formula; symmetry; system; experimental value; theory; result
Ge3Si4Sn; Amm2; at p = 1 GPa; -; GFN1-xTB (tight binding); cell volume per atom 24 Å^3/atom
BaO8SiV2; P-3m1; -; -; DFT (PBEsol); E_form -2.7 eV per atom
BiLaRb2Te4; P2/m; at p = 1 GPa; -; r2SCAN meta-GGA; bulk modulus B0 32 GPa
GaN; P4_2/mnm; -; GaN (phase not stated): electron mass 0.2 m_e (isotropic, conduction band minimum); DFT-LDA; electron effective mass 0.18 m0